Computed values

compound & space group & method & cell volume per atom [Å³ per atom] \\
\hline
Br1 Cl3 Cs1 Na2 Rb1 & Cm & hybrid DFT (HSE06) & 33 \\
S1 Si1 Zr3 & Cmcm & HSE12 & 19 \\
GaB3As3Bi & P3m1 & DFT (r2SCAN) & 18 \\
Al1 Ga2 P2 Sb1 & I$\bar{4}$m2 & DFT (PBEsol) & 23 \\
In2 Te1 & R$\bar{3}$m & DFT (LDA) & 29 \\
Pd3Ag & Cmmm & r2SCAN+D3(BJ) & 15 \\
GaAl7P8 & P3m1 & r2SCAN+rVV10 & 20 \\
Fe1 Ta2 V3 & R$\bar{3}$m & DFT (r2SCAN) & 14 \\